Relaxed structures from a DFT study of IrCl(CO)3 adsorbed on Al/Ir-terminated IrAl(110) precovered with 7.8 H per nm²

They can include metastable forms and reference structures, such as a clean host or a free molecule. Learned potentials proposed many of the starting structures, and made any amorphous part.

A slab (Al32C3ClH8Ir33O3), relaxed in rev-vdW-DF2 with the first 32 atoms held:
80
Lattice="10.4141 0 0 -3.4714 9.8185 0 0 0 25" pbc="T T F"
Ir 0.868 1.227 6
Al 3.471 1.227 6
Ir 6.075 1.227 6
Al 8.678 1.227 6
Al 0 3.682 6
Ir 2.603 3.682 6
Al 5.207 3.682 6
Ir 7.81 3.682 6
Ir -0.868 6.136 6
Al 1.736 6.136 6
Ir 4.339 6.136 6
Al 6.943 6.136 6
Al -1.736 8.591 6
Ir 0.868 8.591 6
Al 3.471 8.591 6
Ir 6.075 8.591 6
Al 0 0 8.126
Ir 2.603 0 8.126
Al 5.207 0 8.126
Ir 7.81 0 8.126
Ir -0.868 2.455 8.126
Al 1.736 2.455 8.126
Ir 4.339 2.455 8.126
Al 6.943 2.455 8.126
Al -1.736 4.909 8.126
Ir 0.868 4.909 8.126
Al 3.471 4.909 8.126
Ir 6.075 4.909 8.126
Ir -2.603 7.364 8.126
Al 0 7.364 8.126
Ir 2.603 7.364 8.126
Al 5.207 7.364 8.126
Ir 2.616 3.676 10.204
Ir 7.818 3.674 10.249
Ir -0.868 6.132 10.211
Al 1.726 6.139 10.244
Ir 4.344 6.135 10.213
Ir 0.853 8.611 10.241
Ir 6.054 8.6 10.226
Ir 0.879 1.222 10.256
Al 3.485 1.236 10.272
Ir 6.085 1.217 10.297
Al 8.68 1.222 10.265
Al -0.005 3.679 10.255
Al 5.207 3.683 10.269
Al 6.943 6.13 10.259
Al -1.728 8.582 10.254
Al 3.47 8.598 10.255
Ir 0.842 4.915 12.324
Ir -2.577 7.341 12.312
Ir 2.623 7.359 12.302
Ir -0.86 2.431 12.381
Al 1.732 2.522 12.402
Ir 4.253 2.508 12.419
Al 6.972 2.476 12.376
Ir 6.082 4.928 12.389
Al 3.408 4.955 12.405
Ir 4.419 9.746 12.386
Al -3.425 9.764 12.376
Ir -0.85 9.815 12.38
Al -1.702 4.963 12.493
Al 0.004 7.308 12.473
Al 5.192 7.29 12.481
Al 1.726 9.785 12.482
H 5.373 9.115 13.562
H 1.771 0.544 13.662
H -0.045 1.866 13.677
H 8.72 2.983 13.673
H -0.037 9.279 13.693
H 1.154 4.703 13.903
H 2.391 7.517 13.898
H 7.422 7.646 13.852
C 5.689 5.19 14.395
Cl 6.56 0.53 14.468
C 3.972 2.574 14.455
Ir 5.874 3.245 14.616
O 5.43 6.135 15.086
O 3.089 2.397 15.23
C 6.304 3.178 16.445
O 6.62 3.126 17.554

A slab (Al32C3ClH8Ir33O3), relaxed in rev-vdW-DF2 with the first 32 atoms held:
80
Lattice="10.4141 0 0 -3.4714 9.8185 0 0 0 25" pbc="T T F"
Ir 0.868 1.227 6
Al 3.471 1.227 6
Ir 6.075 1.227 6
Al 8.678 1.227 6
Al 0 3.682 6
Ir 2.603 3.682 6
Al 5.207 3.682 6
Ir 7.81 3.682 6
Ir -0.868 6.136 6
Al 1.736 6.136 6
Ir 4.339 6.136 6
Al 6.943 6.136 6
Al -1.736 8.591 6
Ir 0.868 8.591 6
Al 3.471 8.591 6
Ir 6.075 8.591 6
Al 0 0 8.126
Ir 2.603 0 8.126
Al 5.207 0 8.126
Ir 7.81 0 8.126
Ir -0.868 2.455 8.126
Al 1.736 2.455 8.126
Ir 4.339 2.455 8.126
Al 6.943 2.455 8.126
Al -1.736 4.909 8.126
Ir 0.868 4.909 8.126
Al 3.471 4.909 8.126
Ir 6.075 4.909 8.126
Ir -2.603 7.364 8.126
Al 0 7.364 8.126
Ir 2.603 7.364 8.126
Al 5.207 7.364 8.126
Ir 0.895 1.211 10.238
Al -0.001 3.667 10.248
Ir 2.606 3.673 10.217
Ir 7.793 3.689 10.218
Ir -0.885 6.138 10.224
Al 1.738 6.132 10.246
Ir 4.342 6.137 10.245
Ir 6.107 8.572 10.246
Al 3.477 1.233 10.271
Al 8.678 1.209 10.252
Ir 6.055 1.251 10.256
Al 5.201 3.681 10.27
Al 6.946 6.127 10.262
Al -1.72 8.588 10.261
Ir 0.885 8.594 10.26
Al 3.487 8.608 10.254
Ir -0.817 2.392 12.309
Ir 0.878 4.881 12.315
Ir 4.44 9.729 12.298
Al 7.048 2.446 12.389
Ir 4.299 2.458 12.431
Al -1.701 4.828 12.42
Al 3.413 4.879 12.385
Ir 6.079 4.926 12.389
Ir -2.559 7.332 12.39
Al 0.033 7.297 12.367
Ir 2.636 7.362 12.351
Ir -0.829 9.796 12.386
Al 0.025 0.008 12.462
Al 5.266 0.029 12.465
Al 1.721 2.479 12.493
Al 5.244 7.354 12.454
H 1.819 7.935 13.643
H 1.81 0.539 13.677
H -1.77 6.725 13.684
H 3.457 6.828 13.659
H 7.054 7.916 13.687
H -0.007 9.257 13.688
H 9.177 2.648 13.86
H 0.499 5.117 13.879
C 5.697 5.159 14.394
Cl 6.78 0.489 14.479
C 4.046 2.523 14.474
Ir 5.936 3.217 14.611
O 5.433 6.088 15.107
O 3.183 2.315 15.263
C 6.392 3.143 16.434
O 6.727 3.09 17.538

A slab (Al32C3ClH8Ir33O3), relaxed in rev-vdW-DF2 with the first 32 atoms held:
80
Lattice="10.4141 0 0 -3.4714 9.8185 0 0 0 25" pbc="T T F"
Ir 0.868 1.227 6
Al 3.471 1.227 6
Ir 6.075 1.227 6
Al 8.678 1.227 6
Al 0 3.682 6
Ir 2.603 3.682 6
Al 5.207 3.682 6
Ir 7.81 3.682 6
Ir -0.868 6.136 6
Al 1.736 6.136 6
Ir 4.339 6.136 6
Al 6.943 6.136 6
Al -1.736 8.591 6
Ir 0.868 8.591 6
Al 3.471 8.591 6
Ir 6.075 8.591 6
Al 0 0 8.126
Ir 2.603 0 8.126
Al 5.207 0 8.126
Ir 7.81 0 8.126
Ir -0.868 2.455 8.126
Al 1.736 2.455 8.126
Ir 4.339 2.455 8.126
Al 6.943 2.455 8.126
Al -1.736 4.909 8.126
Ir 0.868 4.909 8.126
Al 3.471 4.909 8.126
Ir 6.075 4.909 8.126
Ir -2.603 7.364 8.126
Al 0 7.364 8.126
Ir 2.603 7.364 8.126
Al 5.207 7.364 8.126
Ir 0.894 1.215 10.233
Al 0.002 3.675 10.249
Ir 2.605 3.679 10.219
Ir 7.798 3.684 10.213
Ir -0.888 6.143 10.226
Al 1.733 6.133 10.242
Ir 4.346 6.129 10.217
Ir 0.856 8.613 10.23
Al 3.484 1.241 10.274
Ir 6.09 1.219 10.294
Al 8.684 1.215 10.259
Al 5.202 3.676 10.271
Al 6.941 6.126 10.261
Al -1.726 8.588 10.257
Al 3.477 8.594 10.254
Ir 6.086 8.58 10.267
Ir -0.823 2.408 12.319
Ir 0.878 4.886 12.315
Ir 2.638 7.346 12.297
Al 0.063 0.036 12.411
Ir 4.277 2.484 12.426
Al 7.045 2.474 12.391
Al -1.698 4.843 12.421
Al 3.414 4.929 12.437
Ir 6.09 4.915 12.388
Ir -2.572 7.337 12.371
Al 0.065 7.312 12.38
Ir 4.422 9.737 12.38
Ir -0.83 9.8 12.387
Al 1.718 2.494 12.493
Al 5.17 7.271 12.465
Al 1.751 9.788 12.473
H 5.354 9.109 13.561
H 1.81 0.538 13.68
H -1.768 6.723 13.656
H 7.057 7.909 13.676
H -0.009 9.251 13.689
H 9.271 2.623 13.897
H 0.469 5.162 13.865
H 2.26 7.593 13.857
C 5.72 5.159 14.406
Cl 6.581 0.528 14.468
C 4.011 2.545 14.463
Ir 5.915 3.215 14.618
O 5.49 6.106 15.105
O 3.144 2.345 15.251
C 6.359 3.152 16.444
O 6.683 3.106 17.551

A slab (Al32C3ClH8Ir33O3), relaxed in rev-vdW-DF2 with the first 32 atoms held:
80
Lattice="10.4141 0 0 -3.4714 9.8185 0 0 0 25" pbc="T T F"
Ir 0.868 1.227 6
Al 3.471 1.227 6
Ir 6.075 1.227 6
Al 8.678 1.227 6
Al 0 3.682 6
Ir 2.603 3.682 6
Al 5.207 3.682 6
Ir 7.81 3.682 6
Ir -0.868 6.136 6
Al 1.736 6.136 6
Ir 4.339 6.136 6
Al 6.943 6.136 6
Al -1.736 8.591 6
Ir 0.868 8.591 6
Al 3.471 8.591 6
Ir 6.075 8.591 6
Al 0 0 8.126
Ir 2.603 0 8.126
Al 5.207 0 8.126
Ir 7.81 0 8.126
Ir -0.868 2.455 8.126
Al 1.736 2.455 8.126
Ir 4.339 2.455 8.126
Al 6.943 2.455 8.126
Al -1.736 4.909 8.126
Ir 0.868 4.909 8.126
Al 3.471 4.909 8.126
Ir 6.075 4.909 8.126
Ir -2.603 7.364 8.126
Al 0 7.364 8.126
Ir 2.603 7.364 8.126
Al 5.207 7.364 8.126
Al 0 3.667 10.248
Ir 2.605 3.674 10.212
Ir 7.821 3.663 10.237
Ir -0.88 6.143 10.221
Al 1.747 6.145 10.243
Ir 4.348 6.133 10.214
Al 6.937 6.143 10.25
Ir 0.86 8.612 10.236
Ir 6.1 8.57 10.242
Ir 0.888 1.217 10.264
Al 3.481 1.234 10.268
Ir 6.058 1.24 10.261
Al 8.675 1.195 10.265
Al 5.2 3.68 10.251
Al -1.726 8.584 10.259
Al 3.501 8.597 10.267
Ir 0.88 4.888 12.309
Ir 6.111 4.922 12.334
Ir 2.67 7.355 12.306
Ir 4.45 9.71 12.329
Ir -0.846 2.409 12.37
Al 6.984 2.42 12.399
Al 1.759 2.508 12.423
Ir 4.312 2.461 12.424
Al -1.687 4.881 12.387
Al 3.421 4.934 12.376
Ir -2.567 7.325 12.379
Al 0.083 7.319 12.383
Ir -0.835 9.802 12.38
Al 6.953 9.758 12.397
Al 1.79 9.787 12.471
Al 5.146 7.304 12.95
H 1.797 0.547 13.664
H -0.066 1.836 13.68
H 8.723 2.974 13.651
H -1.771 6.695 13.662
H 7.098 7.941 13.694
H -0.005 9.249 13.679
H 2.258 7.67 13.849
H 0.574 5.113 13.888
C 5.655 5.281 14.249
C 3.961 2.602 14.44
Cl 6.781 0.596 14.504
Ir 5.83 3.389 14.627
O 5.322 6.365 14.771
O 3.078 2.404 15.211
C 6.138 3.376 16.474
O 6.375 3.361 17.605

A slab (Al32C3ClH8Ir33O3), relaxed in rev-vdW-DF2 with the first 32 atoms held:
80
Lattice="10.4141 0 0 -3.4714 9.8185 0 0 0 25" pbc="T T F"
Ir 0.868 1.227 6
Al 3.471 1.227 6
Ir 6.075 1.227 6
Al 8.678 1.227 6
Al 0 3.682 6
Ir 2.603 3.682 6
Al 5.207 3.682 6
Ir 7.81 3.682 6
Ir -0.868 6.136 6
Al 1.736 6.136 6
Ir 4.339 6.136 6
Al 6.943 6.136 6
Al -1.736 8.591 6
Ir 0.868 8.591 6
Al 3.471 8.591 6
Ir 6.075 8.591 6
Al 0 0 8.126
Ir 2.603 0 8.126
Al 5.207 0 8.126
Ir 7.81 0 8.126
Ir -0.868 2.455 8.126
Al 1.736 2.455 8.126
Ir 4.339 2.455 8.126
Al 6.943 2.455 8.126
Al -1.736 4.909 8.126
Ir 0.868 4.909 8.126
Al 3.471 4.909 8.126
Ir 6.075 4.909 8.126
Ir -2.603 7.364 8.126
Al 0 7.364 8.126
Ir 2.603 7.364 8.126
Al 5.207 7.364 8.126
Ir 6.067 1.244 10.23
Al 8.692 1.214 10.249
Ir 2.639 3.667 10.244
Ir 7.824 3.671 10.241
Ir -0.895 6.148 10.238
Al 1.72 6.116 10.235
Ir 4.346 6.141 10.232
Ir 0.841 8.604 10.219
Al 3.479 8.582 10.248
Ir 6.08 8.576 10.233
Ir 0.888 1.213 10.258
Al 3.488 1.228 10.256
Al 0.022 3.681 10.252
Al 5.225 3.702 10.269
Al 6.928 6.147 10.286
Al -1.745 8.583 10.266
Al -1.658 4.849 12.343
Ir 0.966 4.835 12.299
Ir 2.591 7.316 12.273
Ir 4.347 9.796 12.323
Ir 2.641 0.006 12.369
Ir -0.82 2.416 12.364
Al 6.986 2.434 12.407
Al 1.782 2.456 12.407
Ir 4.398 2.451 12.402
Al 3.512 4.941 12.427
Ir 6.138 4.937 12.411
Al 0.046 7.337 12.419
Ir -2.561 7.404 12.446
Al 6.889 9.745 12.411
Al 1.795 9.764 12.376
Al 5.062 7.434 12.805
H 8.775 3.015 13.646
H 1.843 0.614 13.657
H -0.023 1.87 13.675
H 5.218 1.886 13.693
H 3.584 3.032 13.693
H -0.012 9.235 13.659
H 2.167 7.568 13.825
H 7.434 0.22 13.886
C 5.929 5.78 14.228
C -2.49 7.637 14.483
Cl 0.053 5.532 14.557
Ir 7.807 5.605 14.639
O 5.104 6.637 14.633
O -2.45 8.49 15.303
C 7.833 5.21 16.487
O 7.861 4.926 17.605

A slab (Al32C3ClH8Ir33O3), relaxed in rev-vdW-DF2 with the first 32 atoms held:
80
Lattice="10.4141 0 0 -3.4714 9.8185 0 0 0 25" pbc="T T F"
Ir 0.868 1.227 6
Al 3.471 1.227 6
Ir 6.075 1.227 6
Al 8.678 1.227 6
Al 0 3.682 6
Ir 2.603 3.682 6
Al 5.207 3.682 6
Ir 7.81 3.682 6
Ir -0.868 6.136 6
Al 1.736 6.136 6
Ir 4.339 6.136 6
Al 6.943 6.136 6
Al -1.736 8.591 6
Ir 0.868 8.591 6
Al 3.471 8.591 6
Ir 6.075 8.591 6
Al 0 0 8.126
Ir 2.603 0 8.126
Al 5.207 0 8.126
Ir 7.81 0 8.126
Ir -0.868 2.455 8.126
Al 1.736 2.455 8.126
Ir 4.339 2.455 8.126
Al 6.943 2.455 8.126
Al -1.736 4.909 8.126
Ir 0.868 4.909 8.126
Al 3.471 4.909 8.126
Ir 6.075 4.909 8.126
Ir -2.603 7.364 8.126
Al 0 7.364 8.126
Ir 2.603 7.364 8.126
Al 5.207 7.364 8.126
Ir 2.616 3.67 10.204
Ir -0.865 6.128 10.206
Al 1.735 6.141 10.247
Ir 4.34 6.144 10.243
Ir 6.079 8.586 10.21
Ir 0.878 1.216 10.26
Al 3.476 1.229 10.269
Ir 6.049 1.249 10.255
Al 8.674 1.211 10.257
Al -0.004 3.671 10.253
Al 5.207 3.687 10.268
Ir 7.817 3.675 10.252
Al 6.944 6.125 10.261
Al -1.724 8.585 10.257
Ir 0.875 8.595 10.271
Al 3.479 8.608 10.253
Ir 0.851 4.908 12.321
Ir -2.568 7.336 12.332
Ir 2.626 7.371 12.35
Ir 4.425 9.738 12.298
Ir -0.855 2.419 12.371
Al 6.98 2.447 12.373
Al 1.738 2.504 12.404
Ir 4.279 2.478 12.423
Al 3.412 4.905 12.36
Ir 6.069 4.936 12.393
Al -0.03 7.287 12.444
Al 6.945 9.733 12.441
Ir -0.851 9.81 12.38
Al 5.239 0.031 12.466
Al -1.704 4.946 12.484
Al 5.278 7.379 12.502
H 1.82 7.95 13.645
H 1.778 0.545 13.663
H -0.063 1.843 13.675
H 8.71 2.959 13.66
H 3.449 6.822 13.65
H -0.031 9.269 13.684
H 1.099 4.727 13.915
H 7.647 7.487 13.933
C 5.673 5.18 14.388
Cl 6.766 0.49 14.482
C 4.014 2.547 14.466
Ir 5.902 3.237 14.612
O 5.39 6.109 15.094
O 3.137 2.357 15.245
C 6.324 3.16 16.443
O 6.633 3.107 17.554
